Simulation summary

α-cristobalite SiO2(101) with 4.9 single silanols per nm², band of the O-H stretch of hydrogen-bonded OH bonded to Si (one mode per cell) at the reacting site before the step Hf-O-H* + SiMe3(NMe2) → Hf-O-SiMe3* + HNMe2 (earlier: HfCl4 binds at O-H and loses Cl as HCl, then H2O replaces the grafted group's Cl with OH, releasing HCl (three times)), 1.6 nm² cell / rev-vdW-DF2 (remark: not checked against measurements) / IR intensity per cell with the field normal to the surface 200 km/mol